Computed values

rhombohedral In2LaCsBr6 (space group R3); HSE06; volume 44.6 Å³ per atom
HfRhSi2 (space group Pmn21); PBEsol; bulk modulus 184 GPa
tetragonal Ag4Cl3Br (space group I-42m), +0.75% [001] uniaxial strain; PBEsol; lowest optical phonon at the zone centre (negative if imaginary) 16.01 cm⁻¹
orthorhombic CrNb5 (space group Cmmm); HSE06; volume 16.8 Å³ per atom